* Co$_{2}$Ge$_{2}$STe$_{3}$ (R3m), on the lattice of Sn2Ge2STe3: GGA-PBEsol lowest Γ-point phonon frequency excluding acoustic modes (imaginary reported as negative) 24.13 cm⁻¹
* h-BN (P63/mmc), -0.5% uniaxial strain along [11-20]: DFT-LDA strain energy 0.624 meV atom⁻¹, uniaxial tensile stress (negative in compression) -4.368 GPa
* Be$_{2}$HgZnSe$_{4}$ (Cm), +3.6% shear strain between [100] and [010]: HISS computed VBM–CBM gap 2.45 eV
* Lu$_{8}$Si$_{5}$C (I-4): r²SCAN electronic density of states near the Fermi level (within about 0.4 eV) 0.310 states/eV per atom